Computed values

[WC] CoNi2Li (P4/mmm): orbital moment of the most magnetic element = 0.088 μB
[LDA] MnRhNiAl (Pmmm): orbital moment of the most magnetic element = 0.018 μB
[LDA] FeCo2Sn (P4/mmm) (remark: doubtful: it relaxed to a cell whose proportions differ from the given one's by over 8%): orbital moment of the most magnetic element = 0.112 μB
[LDA] FePt3 (I4/mmm), (001) in-plane biaxial strain of +1.5%, no out-of-plane cell relaxation: orbital moment of the most magnetic element = 0.102 μB, energy relative to the unstrained cell = 11.13 meV/atom, mean in-plane stress, positive in tension = 8.187 GPa
[BEEF-vdW] D03 Fe3Ge, +1.5% strain applied along the [111] axis: orbital moment of the most magnetic element = 0.034 μB
[LDA] FeAlSn (I4mm): orbital moment of the most magnetic element = 0.049 μB
[PBEsol] VMnIrRh (Pmmm), (001) in-plane biaxial strain of +4.5%, no out-of-plane cell relaxation (remark: doubtful): orbital moment of the most magnetic element = 0.040 μB, energy relative to the unstrained cell = 86.74 meV/atom, mean in-plane stress, positive in tension = 21.17 GPa
[r2SCAN] VZnGa (P63/mmc) (remark: doubtful): orbital moment of the most magnetic element = -0.023 μB
[LDA] Hf2TiV2Se10 (P-3m1): orbital moment of the most magnetic element = -0.004 μB, Poisson's ratio (Hill average) = 0.195
[LDA] Fe3SnS2 (P63/mmc): orbital moment of the most magnetic element = 0.061 μB, Poisson's ratio (Hill average) = 0.333
[r2SCAN] FePt2Rh (I-4m2) (remark: doubtful): orbital moment of the most magnetic element = 0.065 μB
[WC] Mn2CoIn (F-43m), +3.6% biaxial strain in the (001) plane (remark: doubtful): orbital moment of the most magnetic element = 0.022 μB, energy relative to the unstrained cell = 13.54 meV/atom, mean in-plane stress, positive in tension = 3.896 GPa
[LDA] Fe2PtAgNi4 (P4/mmm): orbital moment of the most magnetic element = 0.086 μB, Poisson's ratio (Hill average) = 0.315, longitudinal speed of sound in a polycrystal = 5.589 km/s, transverse speed of sound in a polycrystal = 2.905 km/s, elastic Debye temperature = 426.6 K
[SOGGA11] NbNiCo2 (P4/mmm): orbital moment of the most magnetic element = 0.015 μB
[PBEsol] quaternary Heusler CrFeCoGe (F-43m), +1.6% biaxial strain in the (001) plane: orbital moment of the most magnetic element = -0.006 μB, energy relative to the unstrained cell = 2.337 meV/atom, mean in-plane stress, positive in tension = 1.948 GPa
[PBEsol] VMnAl2 (P4/mmm), (001) plane strained biaxially by +1.5%: orbital moment of the most magnetic element = 0.027 μB, energy relative to the unstrained cell = 1.397 meV/atom, mean in-plane stress, positive in tension = 1.775 GPa
[r2SCAN] MnNiGa (P63/mmc) (remark: doubtful): orbital moment of the most magnetic element = 0.006 μB
[rVV10] alpha′-CoFe, uniaxial ε_[001] = +1.6%, ε_⊥ = 0: orbital moment of the most magnetic element = 0.061 μB, energy relative to the unstrained cell = 2.343 meV/atom, uniaxial stress, positive in tension = 4.105 GPa
[PBEsol] TiRuFe2 (P4/mmm) (remark: not the ground state): orbital moment of the most magnetic element = 0.061 μB
[LDA] MnCo2PtNi4 (P4/mmm): orbital moment of the most magnetic element = 0.021 μB, Poisson's ratio (Hill average) = 0.287, longitudinal speed of sound in a polycrystal = 5.758 km/s, transverse speed of sound in a polycrystal = 3.144 km/s, elastic Debye temperature = 472.3 K
[r2SCAN] CuFePb (P4/nmm), fixed CuFeSb cell (remark: doubtful): orbital moment of the most magnetic element = 0.048 μB
[PBEsol] L12 CrPt3, (110) in-plane biaxial strain of +3%, no out-of-plane cell relaxation: orbital moment of the most magnetic element = 0.174 μB, mean in-plane stress, positive in tension = 15.19 GPa
[PBEsol] D03 Mn3Si, (001) in-plane biaxial strain of +1%, no out-of-plane cell relaxation (remark: doubtful): orbital moment of the most magnetic element = 0.012 μB, energy relative to the unstrained cell = 2.867 meV/atom, mean in-plane stress, positive in tension = 4.702 GPa
[WC] L21 Co2MnGa, -2.4% strain applied along the [110] axis: orbital moment of the most magnetic element = 0.026 μB
[LDA] CaMnIrGe2 (I-4m2): orbital moment of the most magnetic element = 0.086 μB, Poisson's ratio (Hill average) = 0.294, longitudinal speed of sound in a polycrystal = 4.880 km/s, transverse speed of sound in a polycrystal = 2.638 km/s, elastic Debye temperature = 342.9 K
[PBEsol] CoPdNi (Imm2): orbital moment of the most magnetic element = 0.081 μB
[r2SCAN+rVV10] Mn3Sn (Fm-3m), -4.5% strain applied along the [001] axis (remark: not the ground state; doubtful): orbital moment of the most magnetic element = 0.008 μB, energy relative to the unstrained cell = 1.142 meV/atom, uniaxial stress, positive in tension = -0.847 GPa
[LDA] LaMnTiGe2 (I-4m2): orbital moment of the most magnetic element = 0.038 μB, Poisson's ratio (Hill average) = 0.301, longitudinal speed of sound in a polycrystal = 4.985 km/s, transverse speed of sound in a polycrystal = 2.660 km/s, elastic Debye temperature = 337.1 K
[LDA] RhPtNiGa (F-43m), (110) in-plane biaxial strain of +2.25%, no out-of-plane cell relaxation: orbital moment of the most magnetic element = 0.045 μB, energy relative to the unstrained cell = 20.93 meV/atom, mean in-plane stress, positive in tension = 10.89 GPa
[LDA] Cr2FeGaN (P4/mmm): orbital moment of the most magnetic element = 0.062 μB, Poisson's ratio (Hill average) = 0.285, longitudinal speed of sound in a polycrystal = 7.641 km/s, transverse speed of sound in a polycrystal = 4.189 km/s, elastic Debye temperature = 639.7 K
[LDA] Hf5FeZn4 (P4/mmm): orbital moment of the most magnetic element = 0.032 μB, Poisson's ratio (Hill average) = 0.349, longitudinal speed of sound in a polycrystal = 4.124 km/s, transverse speed of sound in a polycrystal = 1.984 km/s, elastic Debye temperature = 262.1 K
[r2SCAN] Hf2FeN (P63/mmc) (remark: doubtful): orbital moment of the most magnetic element = 0.052 μB